Ti2NI (P-6m2) by PET-OMAD-S (machine-learned potential) → formation enthalpy -0.74 eV per atom